| Crystal | Space group | System | Theory | Remark | Energy of the lowest-lying plasmon mode for the most conducting or the mean polarization [eV] |
|---|---|---|---|---|---|
| La4As3S | #65 | - | r2SCAN+rVV10, for the best-conducting or the mean polarisation | - | 1.05 |
| CaSb3O6 | #148 | - | r2SCAN+rVV10, for the best-conducting or the mean polarisation | only of the mean ε | 0.83 |
| Heusler Fe2TiAl | - | - | r2SCAN, for the best-conducting or the mean polarisation | above a zero of ε1 at 0.47 eV that is too damped to count | 17.26 |
| Th3CoPd2 | #11 | - | r2SCAN, for the best-conducting or the mean polarisation | - | 12.99 |
| La4Cu5Sb8 | #99 | - | r2SCAN, for the best-conducting or the mean polarisation | above a zero of ε1 at 1.35 eV that is too damped to count | 14.21 |
| LaPd5 | #191 | wavelength: 633, thickness: 10 | PBEsol, for the best-conducting or the mean polarisation | above a zero of ε1 at 0.91 eV that is too damped to count | 7.66 |
| ZrNbCu | P4/nmm | - | r2SCAN, for the best-conducting or the mean polarisation | above a zero of ε1 at 1.47 eV that is too damped to count | 11.67 |
| Ta13W3 | #38 | - | r2SCAN+rVV10, for the best-conducting or the mean polarisation | above a zero of ε1 at 2.00 eV that is too damped to count | 22.95 |
| Y3Ge4 | #63 | - | r2SCAN, for the best-conducting or the mean polarisation | above a zero of ε1 at 0.67 eV that is too damped to count | 15.50 |
| La2Te | #62 | wavelength: 633, thickness: 10 | r2SCAN+rVV10, for the best-conducting or the mean polarisation | above a zero of ε1 at 0.27 eV that is too damped to count | 12.22 |
| Ba2YCu2CoO7 | Ima2 | wavelength: 633, thickness: 10 | r2SCAN, for the best-conducting or the mean polarisation | above a zero of ε1 at 0.37 eV that is too damped to count | 19.17 |
| Ti3Si4 | #63 | - | r2SCAN, for the best-conducting or the mean polarisation | above a zero of ε1 at 1.12 eV that is too damped to count | 19.09 |
| hexagonal dicobalt germanide | #194 | - | r2SCAN, for the best-conducting or the mean polarisation | above a zero of ε1 at 0.63 eV that is too damped to count | 20.73 |
| Li2PdGe | #216 | wavelength: 633, thickness: 10 | r2SCAN, for the best-conducting or the mean polarisation | above a zero of ε1 at 2.91 eV that is too damped to count | 14.23 |
| Mg4Pt2GaGe | #123 | - | r2SCAN, for the best-conducting or the mean polarisation | - | 15.70 |
| Pt4Si | #129 | - | r2SCAN+rVV10, for the best-conducting or the mean polarisation | above a zero of ε1 at 7.08 eV that is too damped to count | 19.28 |